DFT results

1. gaseous Si(OMe)3(OPh), name: trimethoxy(phenoxy)silane: ωB97M-V without VV10//ωB97X-D3(BJ) magnitude of the dipole moment 0.80 D
2. gaseous Al2(tBu)4(CH5N2)2 (CH5N2 has SMILES C[N-]N), from the crystal with space group P21/c, 2 formula units per primitive cell, an ordered model of a disordered crystal: rev-vdW-DF2 net dipole moment 0.00 D, d_avg(Al–N) 1.951 Å, d_avg(Al–C) 2.022 Å
3. gaseous IrH2(acac)(CO), acac: acetylacetonate: ωB97X-D3(BJ) permanent electric dipole moment (μ) 4.03 D
4. free pair of neutral calcium and platinum atoms, lowest electronic state found, positive if the Pt end is positive: scalar-relativistic r2SCAN dipole moment function μ(R) at R = 1.3 Å -5.39 D, dipole moment function μ(R) at R = 1.4 Å -5.63 D, dipole moment function μ(R) at R = 1.5 Å -5.70 D, dipole moment function μ(R) at R = 1.6 Å -5.75 D, dipole moment function μ(R) at R = 1.8 Å -6.06 D, dipole moment function μ(R) at R = 2 Å -6.66 D
5. gaseous MnCl(CO)4, name: tetracarbonylchloromanganese: ωB97M-V without VV10//ωB97X-D3(BJ) magnitude of the dipole moment 2.59 D
6. gaseous HfF4(CO): PBE0-D3(BJ) magnitude of the dipole moment 2.46 D, E(HOMO) -11.51 eV, theoretical H-L gap 9.43 eV, zero-point correction 39.1 kJ mol⁻¹, standard molar entropy at 298 K 403 J/(mol K), harmonic wavenumber of the strongest infrared band 642 cm⁻¹
7. gaseous ZnCl(NHtBu): PBE0-D3(BJ) magnitude of the dipole moment 2.66 D, E(HOMO) -6.59 eV, theoretical H-L gap 5.75 eV, zero-point correction 364.2 kJ mol⁻¹, standard molar entropy at 298 K 413 J/(mol K), harmonic wavenumber of the strongest infrared band 1256 cm⁻¹
8. gaseous Nb(SiH3)(CH3)2Cl2: ωB97X-D3(BJ) permanent electric dipole moment (μ) 0.69 D
9. gaseous GaMe2(StBu), name: (tert-butanethiolato)dimethylgallium: ωB97M-V without VV10//ωB97X-D3(BJ) magnitude of the dipole moment 1.72 D
10. gaseous AlMe2(SH): PBE0-D3(BJ) magnitude of the dipole moment 1.69 D, E(HOMO) -7.48 eV, theoretical H-L gap 6.91 eV, zero-point correction 211.3 kJ mol⁻¹, standard molar entropy at 298 K 364 J/(mol K), harmonic wavenumber of the strongest infrared band 748 cm⁻¹
11. an isolated pair of neutral Co and Ni atoms, lowest electronic state found, positive if the Ni end is positive: scalar-relativistic r2SCAN dipole moment function μ(R) at R = 0.6 Å -0.17 D, dipole moment function μ(R) at R = 0.7 Å -0.25 D, dipole moment function μ(R) at R = 0.8 Å -0.37 D, dipole moment function μ(R) at R = 0.9 Å -0.84 D, dipole moment function μ(R) at R = 1 Å -0.57 D, dipole moment function μ(R) at R = 1.1 Å -0.09 D
12. free pair of neutral boron and sodium atoms, lowest electronic state found, positive if the Na end is positive: scalar-relativistic r2SCAN dipole moment function μ(R) at R = 0.25 Å -2.58 D, dipole moment function μ(R) at R = 0.3 Å -1.03 D, dipole moment function μ(R) at R = 0.35 Å -1.66 D, dipole moment function μ(R) at R = 0.4 Å -1.59 D, dipole moment function μ(R) at R = 0.45 Å -1.43 D, dipole moment function μ(R) at R = 0.5 Å -1.25 D
13. gaseous Hf(NEtMe)2, name: bis(ethylmethylamido)hafnium: ωB97M-V without VV10//ωB97X-D3(BJ) magnitude of the dipole moment 1.20 D
14. gaseous LaCl2(NCO), name: dichloro(isocyanato)lanthanum: ωB97M-V without VV10//ωB97X-D3(BJ) magnitude of the dipole moment 1.87 D
15. an isolated pair of neutral Cd and Hg atoms, lowest electronic state found, positive if the Hg end is positive: scalar-relativistic r2SCAN dipole moment function μ(R) at R = 0.9 Å 0.70 D, dipole moment function μ(R) at R = 1 Å 1.57 D, dipole moment function μ(R) at R = 1.1 Å 0.96 D, dipole moment function μ(R) at R = 1.2 Å 0.86 D, dipole moment function μ(R) at R = 1.3 Å 0.10 D, dipole moment function μ(R) at R = 1.4 Å -0.09 D
16. gaseous SnOF2, name: difluorooxotin: ωB97M-V without VV10//ωB97X-D3(BJ) magnitude of the dipole moment 1.08 D
17. gaseous WO2Br2: PBE0-D3(BJ) magnitude of the dipole moment 2.22 D, E(HOMO) -9.36 eV, theoretical H-L gap 5.98 eV, zero-point correction 22.0 kJ mol⁻¹, standard molar entropy at 298 K 365 J/(mol K), harmonic wavenumber of the strongest infrared band 1023 cm⁻¹
18. gaseous Ga2(hmds)2(Me)2(NH2)2, from the crystal with space group P21/c, 2 formula units per primitive cell: rev-vdW-DF2 net dipole moment 0.00 D, d_avg(Ga–N) 1.985 Å, d_avg(Ga–C) 1.969 Å
19. gaseous Ir(MeCp)(CO)2: PBE0-D3(BJ) magnitude of the dipole moment 4.17 D, E(HOMO) -5.98 eV, theoretical H-L gap 5.23 eV, zero-point correction 340.5 kJ mol⁻¹, standard molar entropy at 298 K 443 J/(mol K), harmonic wavenumber of the strongest infrared band 2069 cm⁻¹
20. an isolated pair of neutral Ti and Se atoms, lowest electronic state found, positive if the Se end is positive: scalar-relativistic r2SCAN dipole moment function μ(R) at R = 0.25 Å 2.44 D, dipole moment function μ(R) at R = 0.3 Å 0.85 D, dipole moment function μ(R) at R = 0.35 Å 0.11 D, dipole moment function μ(R) at R = 0.4 Å -1.83 D, dipole moment function μ(R) at R = 0.45 Å -3.67 D, dipole moment function μ(R) at R = 0.5 Å -3.93 D
21. free pair of neutral germanium and krypton atoms, lowest electronic state found, positive if the Kr end is positive: scalar-relativistic r2SCAN dipole moment function μ(R) at R = 0.6 Å 1.49 D, dipole moment function μ(R) at R = 0.7 Å 2.90 D, dipole moment function μ(R) at R = 0.8 Å 3.27 D, dipole moment function μ(R) at R = 0.9 Å 3.62 D, dipole moment function μ(R) at R = 1 Å 3.92 D, dipole moment function μ(R) at R = 1.1 Å 4.18 D
22. an isolated pair of neutral N and Mo atoms, lowest electronic state found, positive if the Mo end is positive: scalar-relativistic r2SCAN dipole moment function μ(R) at R = 0.15 Å -1.09 D, dipole moment function μ(R) at R = 0.2 Å 0.07 D, dipole moment function μ(R) at R = 0.25 Å 0.53 D, dipole moment function μ(R) at R = 0.3 Å 0.81 D, dipole moment function μ(R) at R = 0.35 Å 1.02 D, dipole moment function μ(R) at R = 0.4 Å 0.86 D
23. gaseous TiF2Cl, name: chlorodifluorotitanium: ωB97M-V without VV10//ωB97X-D3(BJ) magnitude of the dipole moment 0.37 D
24. gaseous MoI4: ωB97X-D3(BJ) permanent electric dipole moment (μ) 0.00 D
25. gaseous CH8BN (SMILES [BH3-][NH2+]C), from the crystal with space group Pnma, 4 formula units per primitive cell: rev-vdW-DF2 net dipole moment 5.29 D, smallest harmonic vibrational wavenumber ν̃_min 177 cm⁻¹, d_avg(B–N) 1.634 Å
26. gaseous FeOF, name: fluorooxoiron: ωB97M-V without VV10//ωB97X-D3(BJ) (remark: a ground state's spin is unsure) magnitude of the dipole moment 0.62 D
27. free pair of neutral sodium and antimony atoms, lowest electronic state found, positive if the Sb end is positive: scalar-relativistic r2SCAN dipole moment function μ(R) at R = 0.2 Å -1.68 D, dipole moment function μ(R) at R = 0.25 Å -2.43 D, dipole moment function μ(R) at R = 0.3 Å 0.56 D, dipole moment function μ(R) at R = 0.35 Å 1.10 D, dipole moment function μ(R) at R = 0.4 Å 0.94 D, dipole moment function μ(R) at R = 0.45 Å 1.52 D
28. gaseous BiCl2(NH2): PBE0-D3(BJ) magnitude of the dipole moment 2.73 D, E(HOMO) -7.99 eV, theoretical H-L gap 6.08 eV, zero-point correction 70.6 kJ mol⁻¹, standard molar entropy at 298 K 366 J/(mol K), harmonic wavenumber of the strongest infrared band 537 cm⁻¹
29. free pair of neutral lithium and zirconium atoms, lowest electronic state found, positive if the Zr end is positive: scalar-relativistic r2SCAN dipole moment function μ(R) at R = 0.8 Å 2.95 D, dipole moment function μ(R) at R = 0.9 Å 2.97 D, dipole moment function μ(R) at R = 1 Å 2.78 D, dipole moment function μ(R) at R = 1.1 Å 2.42 D, dipole moment function μ(R) at R = 1.2 Å 2.00 D, dipole moment function μ(R) at R = 1.3 Å 1.54 D
30. an isolated pair of neutral P and Ta atoms, lowest electronic state found, positive if the Ta end is positive: scalar-relativistic r2SCAN dipole moment function μ(R) at R = 1.2 Å -0.37 D, dipole moment function μ(R) at R = 1.3 Å -0.72 D, dipole moment function μ(R) at R = 1.4 Å 0.26 D, dipole moment function μ(R) at R = 1.5 Å 0.78 D, dipole moment function μ(R) at R = 1.6 Å 1.66 D, dipole moment function μ(R) at R = 1.8 Å 2.91 D
31. gaseous SnFI2, name: fluorodiiodotin: ωB97M-V without VV10//ωB97X-D3(BJ) magnitude of the dipole moment 2.18 D
32. an isolated pair of neutral Ge and Ru atoms, lowest electronic state found, positive if the Ru end is positive: scalar-relativistic r2SCAN dipole moment function μ(R) at R = 1.3 Å 0.66 D, dipole moment function μ(R) at R = 1.4 Å 0.69 D, dipole moment function μ(R) at R = 1.5 Å -0.33 D, dipole moment function μ(R) at R = 1.6 Å 0.15 D, dipole moment function μ(R) at R = 1.8 Å 0.81 D, dipole moment function μ(R) at R = 2 Å 1.09 D